DFT results

| Compound | Symmetry | Method | Remark | Density of electronic states g(E) within roughly 0.2 eV on either side of the Fermi level [states/eV per atom] | Mean Fermi speed [10⁵ m/s] |
|---|---|---|---|---|---|
| ReFePd | No. 156 | WC | not the ground state; doubtful | 0.989 | 3.754 |